trigonal B2 Ga1 N3 (P3m1) by DFT (LDA) → volume 7.5 Å³/atom
monoclinic Ag1 Al3 Co2 (P2/m) by DFT-r2SCAN → volume 13.1 Å³/atom